Calculated properties

Calculations on a Ge dangling bond (backed by three Ge) near the interface of GeO2 on Ge(110) (0.9 Å into the Ge from interface 1, Fermi level at the VBM of Ge, against H2 molecules) with r2SCAN meta-GGA (remark: one site in one model; not checked against measurements) yield a formation energy from the H-passivated site (charge +1) of 1.19 eV, a formation energy from the H-passivated site (charge 0) of 0.79 eV and a formation energy from the H-passivated site (charge -1) of 0.70 eV.